PBEsol gives L12 Pt3Sn [Pm-3m] an elastic stiffness c44 of 80.65 GPa, a νH of 0.363, a polycrystalline longitudinal sound velocity of 4.233 km/s, a transverse wave speed cT in a polycrystalline solid of 1.963 km/s and an elastic Debye temperature θD of 261.1 K. PBEsol predicts that Si5C3Ge2 [I-4m2] (-1.6% biaxial strain in the (001) plane) has a near-Fermi-level density of states (DOS, window half-width ≈ 0.2 eV) of 0.234 states/eV per atom and a mean in-plane stress (negative in compression) of -3.431 GPa. r2SCAN predicts that Pb2TiAsO6 [Fm-3m] (at 4 GPa) has a cell volume per atom of 12 Å3/atom. PBEsol predicts that Al4Ni3Rh [P4/mmm] has a ρ of 6.632 g/cm^3, an average nearest-neighbor distance of 2.494 Å, a unit-cell parameter a of 2.897 Å, a lattice constant c of 11.55 Å and a ⟨dNN⟩ (Rh site, 14-fold coordination) of 2.710 Å.